First-principles data

1. Mg2Ge3 (Pnnm): LDA average volume per atom 19.9 Å³ per atom
2. Fe2InS2 (I4/mmm): PET-OMat-S (machine-learned potential) average volume per atom 17.9 Å³ per atom
3. Zr4Ni4LiAg (P4/mbm): PET-OMat-S (machine-learned potential) average volume per atom 16.7 Å³ per atom
4. Pd3Si4 (R-3m): r²SCAN average volume per atom 15.8 Å³ per atom